Calculated properties

With transition-state theory on optB88-vdW//r2SCAN+rVV10, we obtain for the reaction Mo(CO)6 → Mo(CO)5* + CO* at a full inhibitor layer of (dimethylamino)dimethyl(octyl)silane (bound by SiMe2(nOct)(NMe2) → SiC12H28N* + ½ H2; 2.6 per nm²) on clean molybdenum (110) surface (supercell area 1.54 nm², p$_{gas}$ = 10 Pa) (remark: not checked against measurements; from a constrained structure, not a true saddle; other bonds change too; the final products' energy is unknown; the inhibitors move aside, over an unknown barrier; the top may be a constrained point on the way into the layer; with estimated vibrations) a log₁₀ of the net reaction rate per surface site (s⁻¹) at 150 °C, side reactions ignored of -37.8, a log₁₀ of the net reaction rate per surface site (s⁻¹) at 250 °C, side reactions ignored of -31.2 and a log₁₀ of the net reaction rate per surface site (s⁻¹) at 350 °C, side reactions ignored of -26.7.
Calculations on tetrakis(dimethylamido)hafnium adsorbed on a full inhibitor layer of aniline (bound by aniline → C6H6N* + ½ H2; 4.0 per nm²) on Ru(0001), with a quarter layer of O in hcp hollows (2×2) (1.76 nm² cell, gas at 10 Pa) with transition-state theory on r2SCAN+rVV10 (remark: not checked against measurements; with estimated vibrations) yield a log10 of the equilibrium fractional coverage by the intact molecule at 250 °C, ignoring reactions of -9.2.